With DD-RSH-CAM, we obtain for Nb at the Al position (Nb_Al) in InAl7N8 [Cm, #8] (an ordered alloy, on the 4b site with 4 N neighbours at a mean 1.90 Å) a closest niobium–nitrogen distance, charge state +2 of 1.92 angstrom, a niobium displacement from the lattice site in the +2 charge state of 0.05 angstrom, a closest niobium–nitrogen distance, charge state +1 of 1.97 angstrom, a niobium displacement from the lattice site in the +1 charge state of 0.12 angstrom, a closest niobium–nitrogen distance, charge state 0 of 2.07 angstrom and a niobium displacement from the lattice site in the 0 charge state of 0.23 angstrom.
Calculations on Nb on Ga's site in GaAl7N8 [Cm] (an ordered alloy) with DD-RSH-CAM yield a closest niobium–nitrogen distance, charge state -1 of 2.08 angstrom and a niobium displacement from the lattice site in the -1 charge state of 0.18 angstrom.